First-principles data

compound  symmetry  system  functional  result  observed
tetragonal SrCaY2  No. 99  -  r2SCAN  plasma frequency 1.56 eV; rms Fermi velocity 2.11 ×10⁵ m/s; resistivity times mean free path 46.9 ×10⁻¹⁶ Ω m²; lowest plasma frequency 0.87 eV; highest plasma frequency 1.81 eV; resistivity times mean free path along best axis 35.3 ×10⁻¹⁶ Ω m²  -
monoclinic V(SeO3)2  No. 14  -  r2SCAN+U  shear modulus 22.0 GPa; Young's modulus 53.7 GPa; Poisson ratio 0.22; density 3.75 g/cm³; hydrostatic bulk modulus 27.4 GPa; universal anisotropy index 5.0  -
SrReN3  C2/c  -  r2SCAN with spin–orbit coupling  valence spin splitting 0.00 meV; valence spin splitting coefficient α 0.00 eV Å; conduction spin splitting 0.00 meV; conduction spin splitting coefficient α 0.00 eV Å  -
cubic Y4ZnSb  No. 216  121Sb Mössbauer resonance  r2SCAN  isomer shift against InSb (Sb) 1.40 mm/s; quadrupole coupling (Sb) 5.43 mm/s; field gradient Vzz (Sb) -12.4 ×10²¹ V/m²; field gradient's asymmetry (Sb) 0.00  -
triclinic GdAl22O34  No. 2  -  r2SCAN  hole mass (at 4° from a) 21 m_e  -
tetragonal Ti2CoAg  No. 123  -  r2SCAN  permittivity at 633 nm (ε1) -0.10; permittivity at 633 nm (ε2) 17  -
tetragonal Ta2NbAu  No. 123  -  r2SCAN  colour CIELAB (L*) 79; colour CIELAB (a*) 4; colour CIELAB (b*) 1; colour CIELAB (C*) 4  -
hexagonal UAu2  No. 191  -  r2SCAN  sizes of spin moments (with spin-orbit coupling, U) 2.21 μB  -
hexagonal NiZn2Al  No. 194  -  r2SCAN  unscreened plasma energy of free electrons 6.59 eV; least unscreened plasma energy over polarisations 5.68 eV; lowest plasmon 15.73 eV; sunlight absorbed by an opaque piece 40 %; daylight through a 10 nm film 26 %; width of hyperbolic range 0.00 eV  -
monoclinic C12H14CoF2N2O8  No. 12  -  HSE06  theoretical least direct gap 3.88 eV  -
tetragonal YNbO4  I41/a  -  r2SCAN with spin–orbit coupling  valence spin splitting 0.00 meV; valence spin splitting coefficient α 0.00 eV Å; conduction spin splitting 0.00 meV; conduction spin splitting coefficient α 0.00 eV Å  -
FeCoNi2  I4/mmm  -  r2SCAN  field gradient Vzz (Ni) -0.63 ×10²¹ V/m²; field gradient's asymmetry (Ni) 0.00; quadrupole coupling size (Ni) 2.49 MHz; highest NQR line (Ni) 1.24 MHz  -
monoclinic Tm(NO3)3  No. 14  -  r2SCAN+rVV10  electrons per atom (filled shells, Tm 5d) 1.2; band centre from the valence band top (filled shells, Tm 5d) -4.37 eV; electrons per atom (filled shells, N 2p) 1.8; band centre from the valence band top (filled shells, N 2p) -7.58 eV; electrons per atom (filled shells, O 2p) 4.4; band centre from the valence band top (filled shells, O 2p) -3.04 eV  -
rhombohedral CaPd6Ga12  No. 166  -  r2SCAN  field gradient Vzz (Ca) -2.29 ×10²¹ V/m²; field gradient's asymmetry (Ca) 0.00; quadrupole coupling size (Ca) 2.26 MHz; highest NQR line (Ca) 0.485 MHz; field gradient Vzz (Pd) 1.05 ×10²¹ V/m²; field gradient's asymmetry (Pd) 0.99  -
Cs2Tl2Sb  C2/c  -  HSE06  theoretical band gap 0.12 eV  -
LiDySn  P63mc  -  r2SCAN  mean Bader charge (Li) 0.84 e; mean Bader charge (Dy) 1.44 e; mean Bader charge (Sn) -2.28 e  -
triclinic SrZnOsO5  No. 2  -  r2SCAN  mean Bader basin volume (Sr) 16.5 Å³; mean Bader basin volume (Zn) 10.8 Å³; mean Bader basin volume (Os) 10.0 Å³; mean Bader basin volume (O) 13.5 Å³  -
orthorhombic Na2CdBr4  No. 65  -  r2SCAN+rVV10  electron effective mass 0.39 electron masses  -
Y6Al2SiS14  P3  -  r2SCAN  elastic constant (C15) 3.3 GPa  -
trigonal Cs2NaNiBr6  No. 164  -  r2SCAN+U+rVV10  spin polarisation of current 100 %  -
Nb2CAs MAX phase  P63/mmc  -  r2SCAN  electrons per atom (filled shells, Nb 4d) 4.1; band centre from the Fermi level (filled shells, Nb 4d) -3.76 eV; electrons per atom (filled shells, C 2p) 3.2; band centre from the Fermi level (filled shells, C 2p) -4.73 eV; electrons per atom (filled shells, As 4s) 1.5; band centre from the Fermi level (filled shells, As 4s) -11.98 eV  -
Mg2MoO4  P4122  -  r2SCAN+U  bulk over shear modulus 2.30; longitudinal sound speed 7.37 km/s; transverse sound speed 3.86 km/s; mean sound speed 4.32 km/s; Debye temperature 574 K; minimum lattice thermal conductivity 1.7 W/(m K)  -
tetragonal TaAs  No. 109  -  r2SCAN  reflectance (450 nm) 45 %; reflectance (550 nm) 47 %; reflectance (633 nm) 48 %; reflectance (650 nm) 48 %  -
tetragonal MgTe  No. 83  -  r2SCAN+rVV10  energy above hull 120 meV/atom; cohesive energy 3.07 eV/atom; density 2.94 g/cm³; formation energy with spin-orbit coupling -0.900 eV/atom  MgTe (phase not stated): cohesive energy = 571 kJ/mol (heats of formation), density = 3.86 g/cm³ (hexagonal); MgTe (wurtzite (B4), P63mc): formation enthalpy = -208 kJ/mol (298 K)
tetragonal LaNiPdGa2  No. 129  -  r2SCAN  electrons per atom (filled shells, La 5d) 2.1; band centre from the Fermi level (filled shells, La 5d) -2.60 eV; electrons per atom (filled shells, La 4f) 0.2; band centre from the Fermi level (filled shells, La 4f) -1.80 eV; electrons per atom (filled shells, Ni 3d) 8.9; band centre from the Fermi level (filled shells, Ni 3d) -1.85 eV  -
monoclinic Pd2Cu4Au3  No. 12  -  r2SCAN  elastic constant (C11) 216 GPa; elastic constant (C12) 155 GPa; elastic constant (C13) 121 GPa; elastic constant (C22) 209 GPa; elastic constant (C23) 133 GPa; elastic constant (C33) 235 GPa  -
Sr5Ag4In  P4/mmm  -  r2SCAN  plasma frequency 4.51 eV; rms Fermi velocity 5.98 ×10⁵ m/s; resistivity times mean free path 16.3 ×10⁻¹⁶ Ω m²; lowest plasma frequency 3.59 eV; highest plasma frequency 4.90 eV; resistivity times mean free path along best axis 13.4 ×10⁻¹⁶ Ω m²  -
orthorhombic LaSc2S4  No. 63  -  r2SCAN  interband ε2 (0.5 eV) 11; interband ε2 (0.75 eV) 15; interband ε2 (1 eV) 6.5; interband ε2 (1.25 eV) 4.4; interband ε2 (1.5 eV) 1.9; interband ε2 (2 eV) 0.63  -
PbBi6Te10  R-3m  -  r2SCAN+rVV10  elastic constant (C11) 70.9 GPa; elastic constant (C12) 18.8 GPa; elastic constant (C13) 19.9 GPa; elastic constant (C33) 34.6 GPa; elastic constant (C44) 22.1 GPa; elastic constant (C14) -11.5 GPa  -
orthorhombic YMg4Pd  No. 51  -  r2SCAN  states at the Fermi level 0.52 per eV per atom  -
triclinic Cu6CoF12  No. 2  -  r2SCAN+U  log moment slope with log volume 0.06; hydrostatic bulk modulus 75.3 GPa  -
tetragonal ScFe2Al4  No. 139  -  r2SCAN  mean Bader charge (Sc) 1.34 e; mean Bader charge (Fe) -0.87 e; mean Bader charge (Al) 0.10 e  -